According to r2SCAN+U, Ca2ZnMnO5 (space group Cmc21) has a valence band effective density of states N_v at 300 K of 5.1e+19 cm^-3, an energy offset ΔE to the next same-spin valence band of 0.07 eV and an energy separation between the spin-up and spin-down valence-band maxima of 0.13 eV. At the r2SCAN+U level, Fe₃OF₅ (space group Pm, no. 6) shows a valence band effective density of states N_v at 300 K of 1.1e+21 cm^-3, an energy offset ΔE to the next same-spin valence band of 0.25 eV and an energy separation between the spin-up and spin-down valence-band maxima of 0.01 eV.